When an O atom (bonded to H and O) of intact adsorbed H2O2 on p(2×2) asymmetric-dimer reconstruction of clean Si(100) (adsorbed at a surface density of 0.85 × 10¹⁴ per cm²) is calculated with HSE06 ΔSCF on r2SCAN+rVV10 geometries (remark: at best metastable, as a reacted form is lower; less sure, as electrons probably drifted into a level that the hole pulls down), the oxygen 1s ionisation energy referred to the adsorbate-free surface's vacuum level after calibration against a single measured line is 537.90 eV.
When Hf(MeCp)2Me(OMe) adsorbed on α-cristobalite SiO2(101) with 4.9 single silanols per nm² (molecularly adsorbed at 0.61 per nm²) is calculated with HSE06-D3//r2SCAN+rVV10 (remark: the same calculation in r2SCAN+rVV10 missed its lab check), the electronic adsorption energy ΔE$_{ads}$, exothermic negative is -1.23 eV.
When an O atom (bonded to 1 In, 1 Ga and 1 Zn; 3.20 Å from the defect) at interstitial H (charge -1; as a hydroxyl; nearest metals Zn at 2.4 Å, Ga at 2.4 Å, Zn at 2.7 Å, In at 3.1 Å and In at 3.3 Å) in amorphous InGaZnO4 is calculated with DFT (r2SCAN) (remark: such values missed their lab check; a learned potential made the glass; metals trap two of the electrons, and in HSE06 such forms are almost never as stable as charge +1; includes a lasting rearrangement of the glass), the ¹⁷O quadrupolar coupling constant C_Q is 4.45 MHz and the EFG asymmetry parameter η is 0.34.
We ran ωB97X-D3(BJ) on gaseous TiCl(NH3) (name: amminechlorotitanium) (remark: a ground state's spin is unsure) and found that its interatomic distance d(Ti-Cl) is 2.305 Å, its interatomic distance d(Ti-N) is 2.275 Å and its θ_Cl-Ti-N is 180 deg.
We ran r2SCAN+rVV10//rev-vdW-DF2 on the reaction AlHBr2* → AlBr2* + H* on Al/Sc-terminated Al3Sc(111) (remark: the same calculation in rev-vdW-DF2 missed its lab check) and found that its activation energy from the adsorbed reactant is 0.07 eV and its E$_a$,app (from the gas-phase reactant) is -1.92 eV.
When the reaction CH3NC(CH3)NCH2* + O* → CH3NC(CH3)NCH* + OH* on Ru(10-11) is calculated with r2SCAN+rVV10//rev-vdW-DF2 (remark: not checked against measurements), the reaction energy E$_{rxn}$, non-interacting separate adsorbates is -0.01 eV.
When Br-atom loss on electron ionization of gaseous RuClBr (products: RuCl⁺ + Br + 2 e⁻) is calculated with PBE0-D3(BJ)//ωB97X-D3(BJ) (remark: not checked against measurements), the thermochemical threshold E$_{th}$(0 K) is 11.61 eV.
We ran RPBE//rev-vdW-DF2 on BCl adsorbed on the Mo(110) surface precovered with 23.2 × 10^14 B atoms/cm² (cell cross-section 1.12 nm^2) (remark: the same calculation in rev-vdW-DF2 missed its lab check on clean surfaces) and found that its formation energy relative to BH$_3$(g), HCl(g) and H$_2$(g) is -2.20 eV and its ΔΔE_ads vs. clean surface (positive = weaker binding) is -0.23 eV.